When the reaction Ru(tmm)(CO)3* → Ru(CH2C(CH)CH2)(CO)3* + H* on Ru(0001) precovered with 10.1 H per nm² (1.59 nm² cell, tmm: trimethylenemethane) is calculated with harmonic transition-state theory on optB88-vdW//rev-vdW-DF2 (remark: the same calculation in rev-vdW-DF2 missed its lab check on clean surfaces' barriers; the search may have missed a lower arrangement of the layer; may be too fast, as any rise to the separated fragments isn't counted), the log10(sr) at 300 °C, with sr the reactive sticking coefficient without blocking by the layer is 0.0.